Calculated properties

DFT (PBEsol) predicts that wurtzite-stannite Cu2MgS4Si (+1.5% biaxial (001) strain at constant perpendicular cell length) has an energy relative to the unstrained structure of 4.670 meV per atom and an average of the two in-plane principal stresses (tension taken as positive) of 2.643 GPa.
PET-OMat-S (machine-learned potential) gives tetragonal MoO8PbSrW [I-4] an isotropic shear modulus μ (Hill approximation) of 25.76 GPa, a Young's modulus (Voigt–Reuss–Hill average) of 68.10 GPa, an elastic constant C11 of 102.8 GPa, an elastic constant C12 of 56.58 GPa, an elastic constant C13 of 42.75 GPa and an elastic constant C33 of 88.21 GPa.
BLYP predicts that trigonal Cu3In2Ni [P-3m1] has a formation energy of 0.1 eV atom⁻¹.
DFT (PBEsol) gives NiAs-type CuSn [P63/mmc] (+2% biaxial (0001) strain at constant perpendicular cell length) a near-Fermi-level density of states (DOS, window half-width ≈ 0.2 eV) of 0.336 states/eV per atom, an average v_F of 11.60 10⁵ m/s, an energy relative to the unstrained structure of 9.562 meV per atom and an average of the two in-plane principal stresses (tension taken as positive) of 3.887 GPa.
DFT (r2SCAN) gives cubic Li3PSe4 [P-43m] a formation energy of -0.9 eV atom⁻¹.
evGW0@PBEsol gives orthorhombic Ba2O5RbTa [Immm] ((010) plane strained biaxially by -1.6%) a calculated smallest direct gap of 5.065 eV.
MACE-MPA-0 (machine-learned potential) gives orthorhombic ordered Mg0.75Cd0.25O [Pmm2] (remark: without LO-TO splitting) an ω_max(Γ) of 562 cm^-1.
DFT (r2SCAN) predicts that LaZn2InGe [Imm2] has an atomic volume of 21 Å3/atom.